Crystal & Space group & Case & Functional & Remark & Result \\
\hline
a single Mo adatom at a close-packed step, with Bi in every second site of its edge, of Mo(110) & - & - & transition-state theory on r2SCAN+rVV10 & this method missed its lab check on barriers; the adatom is metastable, as it's lower once it enters or rearranges the surface; the slab's magnetism may be an artefact; the added element's arrangement is assumed & step-down hop rate per path at 25 °C 1.6e-22 s⁻¹; step-down hop rate per path at 100 °C 1.6e-15 s⁻¹; step-down hop rate per path at 250 °C 1.5e-07 s⁻¹; step-down hop rate per path at 400 °C 0.0040 s⁻¹ \\
an isolated pair of neutral Mn and Pd atoms & - & lowest electronic state found, classical scattering by the repulsive part of the potential, by centre-of-mass energy & scalar-relativistic ωB97M-V & not checked against measurements & σm at 100 eV 3.87 Å²; σm at 300 eV 2.44 Å²; σm at 1000 eV 1.38 Å²; σm at 3000 eV 0.735 Å² \\
SiO₂ (amorphous, 1.4 free OH/nm²) & - & one impact of a neutral 50 eV Ar atom, incident at 30° from the normal, on a line that passes 1.84 Å from O 1.0 Å below the top and 1.53 Å from O 2.8 Å below the top, slab at 0 K, depths below the host's highest atom, negative above it & r2SCAN molecular dynamics & one trajectory, not a mean; a learned potential made the glass & shortest projectile–atom distance in the 130.6 fs snapshot 3.57 Å \\
amorphous InGaZnO4 & - & O atom (bonded to 3 In and 1 Zn; 3.67 Å from the defect) at an O vacancy (charge +2; the missing O was bonded to 3 In and 1 Zn; nearest metals In at 2.2 Å, Zn at 2.3 Å, In at 2.4 Å, In at 2.6 Å and Ga at 3.1 Å) & LAK on r2SCAN geometries & such values missed their lab check; a learned potential made the glass & ¹⁷O C_Q 2.67 MHz \\
silicon (100) surface (2×1) whose dimers each carry one hydrogen atom and one NH₂ group, with all the groups on the same side of the row & - & Cl atom (bonded to Hf; one of 4 alike) of intact adsorbed HfCl4, coverage 0.85 per nm² & r2SCAN ΔSCF on r2SCAN+rVV10 geometries & its lab check passed, but had no case like this & chlorine 2p3/2 ionisation energy referred to the adsorbate-free surface's vacuum level after calibration against a single measured line 202.71 eV \\
CH3NC(CH3)NCH2 adsorbed on Ru(10-15) & - & - & detailed balance with unit sticking on RPBE//rev-vdW-DF2 & the same calculation in rev-vdW-DF2 missed its lab check on binding energies & common logarithm of the desorption rate coefficient k_des in s⁻¹ at 200 °C -5.3; common logarithm of the desorption rate coefficient k_des in s⁻¹ at 300 °C -1.1; common logarithm of the desorption rate coefficient k_des in s⁻¹ at 400 °C 1.8 \\
HfO2 & P21/c & cleavage on the (-111) plane, baddeleyite structure, axes a < b < c, β = 100°, cut between atomic planes 0.67 Å apart, with O outermost on both sides & r2SCAN meta-GGA & - & rigid decohesion energy at an opening of 1.05 Å 2.315 J m⁻²; rigid decohesion energy at an opening of 1.4 Å 2.752 J m⁻²; rigid decohesion energy at an opening of 1.9 Å 3.098 J m⁻²; rigid decohesion energy at an opening of 2.6 Å 3.309 J m⁻²; rigid decohesion energy at an opening of 3.6 Å 3.407 J m⁻²; unrelaxed W_sep at large separation 3.444 J m⁻² \\
bare Ge(100) slab with p(2×2) buckled dimer rows & - & etch step CCl4(g) → CCl3 (on 1 Ge) + Cl (on 1 Ge) (CCl4 breaking its C-Cl bond), 1.28 nm² cell & RPBE//r2SCAN+rVV10 & not checked against measurements & barrier height measured from the adsorbed state 0.03 eV; energy of the TS referenced to the separated reactants 0.34 eV; energy barrier for the back reaction 2.04 eV; overall activation energy, taken as the largest climb from any state to a later one 0.34 eV \\